Computed values

r2SCAN+rVV10 gives a self-supporting (100)-cut sheet of tetragonal anatase (I41/amd) TiO2 made up of 8 layers of cations (2×1 surface unit cell, area 72 Å², NH3 adsorbed on both sides, 2 on each) (remark: not checked against measurements; these methods wrongly put other TiO2 phases below rutile) an E_rel (refs. bulk P42/mnm rutile and free NH3, 0 K) of 153.9 meV per cation and an E_rel of the parent bulk (ref. bulk rutile, P42/mnm) of -4.3 meV per cation.